Within r2SCAN, LuNb2Al4 [I4/mmm] (+1% (001) biaxial strain) is found to have an ε_⊥ (normal to the (001) plane) of -0.623 %.

WPd3Cu2 [P4/mmm] (-1% (001) biaxial strain) was studied in r2SCAN, where its ε_⊥ (normal to the (001) plane) equals 1.495 %.

Within PBEsol, UAsTe [P4/nmm] (+4.5% (001) biaxial strain) is found to have an ε_⊥ (normal to the (001) plane) of -5.072 %.

TaPt6Sn [P4/mmm] (-4.5% (001) biaxial strain) was studied in r2SCAN, where its ε_⊥ (normal to the (001) plane) equals 5.301 %.

Within r2SCAN, NbW8 [I4/mmm] (+1.5% biaxial strain in the (001) plane) is found to have an ε_⊥ (normal to the (001) plane) of -1.072 %.

CaMn2P2 [I4/mmm] (-1% biaxial strain in the (001) plane) was studied in PBEsol, where its ε_⊥ (normal to the (001) plane) equals 1.196 %.

Rh6CuNiAl4 [I4/mmm] (+1.2% (001) biaxial strain) was studied in PBEsol, where its ε_⊥ (normal to the (001) plane) equals -1.225 %.

Sc3Ru2Ga [P4/mmm] (+1% biaxial strain in the (001) plane) was studied in r2SCAN, where its ε_⊥ (normal to the (001) plane) equals -0.994 %.